formula; method; q_ads (Bader) [e]; adsorbate-induced work function change, one adsorbate per 1.02 nm² [eV]; wavenumber of the stiffest harmonic adsorbate mode [cm-1]
CCHCHCCHC/Ru(0001); rev-vdW-DF2; -1.33; -0.52; 3050